DFT results

compound & symmetry & system & functional & net spin moment of the cell [μB] & largest spin moment on one atom [μB] \\
\hline
Cu$_2$CrSe$_4$ & - & bismuth replacing copper in a sheet, 1 in 8 & PBEsol & 2 & 0.911 \\
triclinic MgBi$_4$O$_8$ & P$\bar{1}$ & fluorine replacing oxygen (next to 3 Bi), 6.25% F & HLE17 & 1 & 0.197 \\